Calculated properties

Within ωB97M-V//r2SCAN+rVV10, the etch step (*NH)(*O)2SiF + HF(g) + NH3(g) → (*O)2SiF2···*NH2 + NH3(g) (HF adding across the Si-N back bond, with NH3 as the proton's relay; NH in place of one of the site's O neighbours) on α-cristobalite SiO2(101) with 4.9 single silanols per nm² (1.63 nm² cell) (remark: r2SCAN+rVV10 missed its lab check on barriers; a higher saddle may lie on the way; the saddle covers only a later part of the step; the saddle covers only part of the step) is found to have an Ea,rev (from the adsorbed products) of 0.26 eV.
A Ga atom (bonded to 4 O at 1.87 to 1.94 Å) in non-crystalline In–Ga–Zn oxide with [In]:[Ga]:[Zn] = 2:1:3 (melt-quench model no. 4, without defects) was studied in DFT (r2SCAN) (remark: such values missed their lab check; a learned potential made the glass), where its ⁷¹Ga C_Q equals 17.8 MHz and its electric field gradient asymmetry parameter equals 0.55.
A chromium dopant on a zirconium site (Cr_Zr) in monoclinic ZrO2 (space group No. 14) (charge -1, spin 3/2, about C1 symmetry, nucleus: Zr with 7 O at 2.05 to 2.31 Å, 3.3 Å from the atom with the most spin) was studied in PBEsol on HSE06 geometries (remark: hardly checked against measurements for such a metal; the isotropic part is numerically unsure by about 3 MHz; the isotropic part lacks core polarization), where its a_iso(⁹¹Zr) equals -3.00 MHz.
Reacted H2S (split into SH (on Hf) and H (on O)) on hydroxylated monoclinic HfO2(-111), with 2.3 terminal OH, 2.3 bridging OH and 2.3 H2O per nm² (coverage 0.76 per nm²) was studied in r2SCAN on r2SCAN+rVV10 geometries (remark: other products may be lower), where its E_vac(with adsorbate) − E_vac(without adsorbate) equals 0.31 eV.
The hafnium–titanium complex (Hf_Al–Ti_Al) in AlN (charge 0, spin 1, about C1 symmetry, nucleus: Hf with 4 N at 2.02 to 2.09 Å, part of the defect, 2.91 Å from the atom with the most spin) was studied in hybrid DFT (HSE06) (remark: hardly checked against measurements for such a metal; the isotropic part lacks core polarization), where its ¹⁷⁷Hf principal hyperfine coupling constant (smallest in magnitude) equals 9.44 MHz, its intermediate-magnitude principal value of the ¹⁷⁷Hf hyperfine tensor equals 13.4 MHz and its largest-magnitude principal value of the ¹⁷⁷Hf hyperfine tensor equals 44.4 MHz.
Within rev-vdW-DF2, an ordered monolayer of the sulfonic acid C18H38O3S (R-SO3H → RSO3* + ½ H2, R = octadecyl) on bare W(110) (3.54 molecules per nm², 1 per cell) (remark: not checked against measurements) is found to have a reaction energy per molecule relative to the uncoated surface and gas-phase molecules (negative = favorable) of -3.83 eV, an areal reaction energy ΔE/A (uncoated surface and gas as reference, ΔE < 0 favorable) of -13.6 eV/nm² and a substrate work function before coating of 5.07 eV.
the reaction Ni(acac)2* → Ni(acac)* + acac* on Ni/Si-terminated NiSi(111) precovered with 5.2 Cl per nm² (1.54 nm² cell, acac: acetylacetonate) was studied in harmonic transition-state theory on optB88-vdW//rev-vdW-DF2 (remark: the same calculation in rev-vdW-DF2 missed its lab check on clean surfaces' barriers; the layer rearranges into a higher form than its reference, and a lower one may exist; the search may have missed a lower arrangement of the layer; a lower path may have been missed; any barrier to entering the layer is left out; the saddle is mainly another motion than the bond's breaking; may be too fast, as any rise to the separated fragments isn't counted; DFT didn't follow the whole path), where its log10 of the reactive sticking coefficient at 300 °C, neglecting site blocking by the layer equals 0.0.
Within PBEsol (partly with r2SCAN force constants) + T-matrix and Boltzmann transport, a titanium dopant on a carbon site (Ti_C) in 4H-SiC (4H, Ti on the C(h) site, off-center (interstitial–vacancy-like), q = +1, 1 unpaired electron, 1×10²⁰ cm⁻³, no free-carrier scattering, direction-averaged) (remark: the same calculation in r2SCAN missed its lab check on dopants that give free carriers; the defect's scattering is probably a little low; leaves out scattering by the defect's spin or reorientation; from a small supercell, whose images affect the defect strongly) is found to have a drop in κ_lat at T = 300 K of 65 % and a 1/κ_defective − 1/κ_pristine at 300 K of 4.5 m K/kW.
Within r2SCAN molecular dynamics, one impact of a neutral 50 eV Ar atom on Mo(110) surface with θ_O = 0.5 ML in threefold hollow sites and (2×1) order (75° off-normal incidence, trajectory 1.77 Å from O sitting 1.1 Å above the top and 0.94 Å from O sitting 1.1 Å above the top, 0 K substrate, depths referenced to the uppermost host atom, positive downward, negative above it) (remark: one trajectory, not a mean) is found to have a distance from the projectile to the nearest atom at 153.8 fs of 3.63 angstrom.
Si–Si bond rupture in aqueous medium with HF2⁻ as the etching species (silicon represented by the cluster SiH(SiH3)2–SiH3) (no extra explicit waters, [etchant] = 1 mol/L, direct path with no adduct formed) was studied in PBE0-D3(BJ)/SMD//B3LYP-D4 (remark: this method missed its lab check; with so few waters the separated reactants lie too high, so the etchant seems too reactive), where its G(reactant complex) − G(separated reactants) at 25 °C equals 32.2 kJ mol⁻¹, its free energy ΔG at 25 °C of the first activated complex, in which Si-F forms as Si-Si breaks, taking the separated reactants as zero equals 91.9 kJ mol⁻¹, its ΔG(separated reactants → intermediate) at 25 °C, with the bond cleaved and a new substituent on the central atom equals 89.0 kJ mol⁻¹, its free energy of the hydrogen-transfer transition state TS2 with respect to the isolated reactants at 25 °C equals 89.1 kJ mol⁻¹ and its G(product complex) − G(separated reactants) at 25 °C equals -30.7 kJ mol⁻¹.
A Ga atom (with a share of the trapped electrons; neighbours O at 1.86, 1.89 and 1.94 Å; nearest metal Ga at 2.48 Å; 1.39 Å from the defect) at an O vacancy with one H 2.1 Å away (charge -1; as H on metal; the missing O was bonded to 2 Ga and 1 Zn; the metals nearest to the vacant site are Ga at 1.4 Å, Ga at 1.4 Å, Zn at 2.1 Å, In at 3.1 Å and Zn at 3.1 Å) in non-crystalline In–Ga–Zn oxide with [In]:[Ga]:[Zn] = 1:1:2 was studied in DFT (r2SCAN) (remark: such values missed their lab check; a learned potential made the glass; metals trap two of the electrons, and in HSE06 such forms are almost never as stable as charge +1), where its ⁷¹Ga C_Q equals -20.1 MHz and its electric field gradient asymmetry parameter equals 0.28.
An O atom (bonded to 3 Ga; 3.37 Å from the defect) at an O vacancy (charge +2; the missing O was bonded to 1 In and 2 Ga; nearest metals In at 2.4 Å, Ga at 2.9 Å, In at 3.3 Å, Ga at 3.4 Å and Ga at 3.5 Å) in amorphous In-Ga oxide (In:Ga = 1:1) was studied in DFT (r2SCAN) (remark: such values missed their lab check; a learned potential made the glass; includes a lasting rearrangement of the glass), where its ¹⁷O NMR quadrupolar coupling parameter C_Q equals 5.31 MHz and its electric field gradient asymmetry parameter equals 0.44.
Within LAK on r2SCAN geometries, Tl-doped In2O3 (Ia-3, 4.8×10²⁰ cm⁻³, 1.56% of In sites substituted) (neutral dopants periodically arranged on sites of symmetry 2 with 6-fold oxygen coordination, undoped lattice constants from r2SCAN, SOC omitted) (remark: not checked against measurements; another form is close in energy, and other methods may prefer it) is found to have a doping-induced shift of the lowest sublevel of the split valence band edge of -0.008 eV, a VBM spectral weight (lowest split component) of 81 %, a doping-induced shift of the second-lowest VBM-derived level of 0.053 eV and a spectral weight of the second-lowest VBM-derived level of 18 %.
aqueous Si-F bond hydrolysis in the halogen-etched Si model cluster Si(SiH3)3-F (microsolvated by 2 additional waters, in pure water, associative channel) was studied in PBE0-D3(BJ)/SMD//B3LYP-D4 (remark: this method missed its lab check), where its ΔG‡ at 25 °C (maximum rise in G from the reactants or any prior minimum) equals 75.7 kJ mol⁻¹ and its lg(k/s⁻¹) per bond from Eyring theory in pure H2O at 25 °C equals -0.5.
Fe on C's site in C (space group Fd-3m) (neutral) was studied in r2SCAN + T-matrix (remark: not checked against measurements), where its lowest-lying phonon scattering resonance frequency, phase-shift derived, sharp or broad equals 8.9 THz.
The calcium–germanium complex (Ca_Ga–Ge_Ga) in GaN (charge 0, atom: Ca with 4 N at 2.22 to 2.25 Å, part of the defect) was studied in DFT (r2SCAN), where its ground-state Bader charge of Ca equals 1.43 e.
Osmium at a substitutional site (Os_Ru) in Ru (space group No. 194) was studied in RPBE on r2SCAN geometries (remark: not checked against measurements), where its dissolution energy of Os, referenced to bulk Os equals -0.03 eV.
Within ωB97M-V//ωB97X-D3(BJ), the reactant-side complex (gas-phase oxidative addition, MoBr4 + H2O → MoH(OH)Br4) (on the triplet surface) (remark: not checked against measurements) is found to have an enthalpy relative to the separated reactants at 298 K of -60.1 kJ mol⁻¹.
substitutional Sn_Si near the interface of Si4O5N2 with an Si(001) substrate (distance to interface 2 = 1.2 Å, in a-Si4O5N2, nearest neighbors 1 × N, 3 × O) was studied in hybrid DFT (HSE06) (remark: one site in one model; one charge is only metastable; includes a wider rearrangement of the stack; this method missed its lab check; includes rebonding), where its optical (vertical) transition level ε_opt(-1→0) above the valence band edge of Si equals 0.04 eV, its relaxation energy after the vertical transition from charge -1 to 0 equals 3.02 eV and its ΔQ (0/-1) equals 13.6 amu^½ Å.
Within hybrid DFT (HSE06), the bismuth–carbon complex (Bi_Ge–C_Ge) in Ge (lowest-energy structure taken separately for each charge) is found to have a (+/0) thermodynamic transition level above the valence band edge of 0.41 eV, a d(ET − EV)/dp, +1/0 level of 15 meV/GPa and a d(EC − ET)/dp, +1/0 level of 36 meV/GPa.
Within RPBE on r2SCAN geometries, antimony impurity atoms dissolved in Nb (space group No. 229) (remark: the same calculation in r2SCAN missed its lab check on differences between solutes) is found to have an equilibrium Ea for diffusion via vacancies, from the ground-state site of 2.97 eV.
the first intermediate in the aqueous cleavage of the Si-O bond of Si(CH3)(OH)2-OSi(OH)3 (a cluster model of a low-k organosilicate) by H3PO4 with H3O⁺ (3 further explicit waters, etchant at 1 mol/L, its parts already together, associative path; at this point: adduct) was studied in ωB97M-V/SMD//B3LYP-D4, where its Si(central)–O(leaving) Wiberg index equals 0.70, its IAO net charge q(Si) of the central atom equals 1.79 e and its leaving-oxygen IAO charge equals -1.01 e.
Within rev-vdW-DF2, the reaction Ru(Me-amd)2(CO)2* → Ru(Me-amd)(CO)2* + Me-amd* on Al-terminated RuAl(100) precovered with 13.6 H per nm² (1.61 nm² cell, Me-amd: N,N'-dimethylacetamidinate) (remark: the barrier may be far too high, as the path may not begin at the reactant's lowest pose; DFT didn't follow the whole path) is found to have a Ru-N separation at the saddle point for the dissociating bond of 2.21 angstrom, a magnitude of the imaginary vibrational wavenumber at the saddle point, slab kept rigid of 81 1/cm, a Bader charge on the adsorbate in the transition state (net) of -1.76 e and a zero-point vibrational energy correction to the forward reaction barrier of 0.01 eV.
Within hybrid DFT (HSE06), a technetium dopant on a magnesium site (Tc_Mg) in MgO (total spin moment of 2 μB in the +3 charge state and 3 μB in the +2 charge state) is found to have a (3+/2+) thermodynamic transition level above the valence band edge of 0.16 eV and a (3+/2+) thermodynamic transition level below the conduction band edge of 6.37 eV.
Within r2SCAN+rVV10, a C atom (in a molecule with no bond to the surface; bonded to 2 H, C and Si) of intact adsorbed (3-aminopropyl)triethoxysilane on β-Si3N4(0001) (6.0 NH2/nm², 6.0 NH/nm²) (surface coverage 0.67 nm⁻²) is found to have a C–H bond length of 1.10 angstrom, a d_C-C of 1.53 angstrom, a C–Si bond length of 1.85 angstrom and a height above the topmost non-hydrogen atom of the adsorbate-free surface of 2.9 angstrom.
Within one-shot HSE06 on r2SCAN+rVV10 orbitals and geometries, an isolated slab with 6 metal-atom layers built from bulk P42/nmc HfO2 in the (101) orientation (indexed on a 3.6 × 3.6 × 5.2 Å cell, with 2 H2O taken up on each face, doped with 1 Si for Hf per 45 Å² cell, dopants in the second cation layer at the face with the lower vacuum level before doping) (remark: the same calculation in r2SCAN+rVV10 missed its lab check) is found to have a silicon segregation energy ΔE_seg (zero at the film center, negative = more stable) of -0.548 eV per Si.
An O atom (neighbours Zn at 1.92 Å (which has 4 O), In at 2.16 Å (6 O), In at 2.26 Å (5 O), In at 2.28 Å (6 O)) in amorphous ternary oxide containing indium and zinc in a mole ratio of 1 to 1 (defect-free, melt-quenched sample 7, broadened by 1 eV, energy scale aligned to the experimental peak of ZnO) was studied in r2SCAN with half a core hole (remark: not checked against measurements; a learned potential made the glass), where its O K-edge absorption cross section at the 1st of 3 peaks equals 1.31 Mb, its cross section at the 2nd of 3 maxima in the O K-edge NEXAFS equals 0.80 Mb and its O K-edge XANES intensity at the top of peak 3 of 3 (as a cross section) equals 0.48 Mb.
the decomposition of CH3CH2I* into CH3CHI* and H* over Rh(111) with MeCp preadsorbed at 1.9 × 10¹⁴ cm⁻² (cell cross-section 1.57 nm^2) was studied in harmonic transition-state theory on rev-vdW-DF2 (remark: this method missed its lab check on clean surfaces' barriers; any barrier to entering the layer is left out; only an estimate, as no saddle converged; further bonds break past the saddle), where its log10 of the reactive sticking coefficient at 300 °C, neglecting site blocking by the layer equals 0.0.
Within PBEsol ΔSCF on r2SCAN+rVV10 geometries, a C atom (in C6H18HfN3; bonded to 3 H and N; one of 6 alike) of the adsorbed product of the step Hf(NMe2)4 → Hf(NMe2)3* + NMe2* on clean (101) face of TiO2 in the anatase structure (surface coverage 0.86 nm⁻²) (remark: not checked against measurements; the product may have lower forms) is found to have a core-level shift of C 1s, referenced to C bonded to 3 H and N in isolated Hf(NMe2)4, mean of 8 such atoms of -0.22 eV.
Nb on Mg's site in MgZn7Se8 (space group F-43m) (an ordered alloy) was studied in DD-RSH-CAM, where its PL band width W(300 K) for electron capture by the +2 state equals 0.34 eV.
Within rev-vdW-DF2, SiHCl2 on the Co/Si-terminated (100) surface of CoSi at an initial CH2CHCH2 coverage of 3.4 nm⁻² (cell cross-section 1.17 nm^2) (remark: the layer rearranges into a higher form than its reference, and a lower one may exist) is found to have a Bader charge on the adsorbate (net) of -0.23 e, an adsorption-induced work function shift Δφ of 0.27 eV and a highest harmonic vibrational frequency of the adsorbate of 2043 1/cm.
Within hybrid DFT (HSE06), interstitial H in the near-interface region of the HfO2/GaN(0001) system (a-HfO2 on Ga-face GaN(0001), interface 1, 3.9 Å into the a-HfO2, 1 O neighbours for q = +1, 3 Hf for q = -1) (remark: one site in one model) is found to have a total spin magnetisation in charge state +1 of 0.00 Bohr magnetons, a shortest bond distance from the H atom, to a neighbouring O, charge state +1 of 0.970 angstrom and an IAO charge of the H atom, charge state +1 of 0.38 e.